{"formula": "Sc4NiPd", "sg": "F-43m", "xc": "DFT (r2SCAN)", "shortest Sc–Ni bond length [Å]": 2.60, "shortest Sc–Pd bond length [Å]": 2.87}
{"formula": "Ba₂F₁₈Mg₇", "sg": "P1̄", "xc": "r2SCAN shifted to the HSE06 gap", "long-wavelength refractive index": 1.44, "optical permittivity ε_opt": 2.06, "index of refraction at 589 nm": 1.44, "long-wavelength Δn": 0.007, "Δn at 589 nm": 0.007, "Abbe no.": 110}
{"formula": "CuInNiZr", "sg": "F4̄3m", "xc": "DFT (r2SCAN)", "λ at the reflectance dip [nm]": 520, "reflectance at the dip minimum [%]": 39}
{"formula": "Cr₂Ge₄MgO₁₂", "sg": "C2", "xc": "r2SCAN+U", "C44 [GPa]": 56.5, "C55 [GPa]": 79.8, "C66 [GPa]": 88.9, "C15 [GPa]": 21.4, "C25 [GPa]": -15.4, "C35 [GPa]": 0.3}
{"formula": "Br₄H₂Se₂", "sg": "P1", "xc": "hybrid DFT (HSE06)", "calculated band gap E_g [eV]": 2.18}
{"formula": "CsF₆RuZn", "sg": "Imma", "xc": "DFT (r2SCAN)", "cell volume per atom [A^3/atom]": 16.0}
{"formula": "Np₃S₈Tl₄Y", "sg": "R3̄m", "xc": "r2SCAN+rVV10", "m_e* [m₀]": 1.10}
{"formula": "niobium(V) fluoride (NbF₅)", "sg": "C2/m", "xc": "r2SCAN+rVV10", "calculated band gap E_g [eV]": 5.52}
{"formula": "AuPt₂Rh", "sg": "P4/mmm", "xc": "hybrid DFT (HSE06)", "calculated band gap E_g [eV]": 0.00}
{"formula": "monoclinic yttrium oxytungstate", "xc": "r2SCAN + spin-orbit coupling", "magnitude of the valence-band spin splitting [meV]": 0.00, "valence-band spin-splitting constant [eV Å]": 0.00, "spin-splitting energy ΔE (CB) [meV]": 0.00, "coefficient α of the linear-in-k spin splitting in the conduction band [eV Å]": 0.00}
{"formula": "C₁₀H₁₀Cl₄I₂N₂O₂U", "sg": "C2/m", "xc": "r2SCAN+rVV10", "⟨V_Bader⟩(N) [Å³]": 12.8, "⟨V_Bader⟩(H) [Å³]": 5.1, "⟨V_Bader⟩(U) [Å³]": 16.0, "⟨V_Bader⟩(C) [Å³]": 10.6, "⟨V_Bader⟩(O) [Å³]": 18.9, "⟨V_Bader⟩(I) [Å³]": 45.5}
{"formula": "Tl3PmAc2Se6", "sg": "C2/m", "xc": "r2SCAN+rVV10", "E_form [eV atom⁻¹]": -1.62}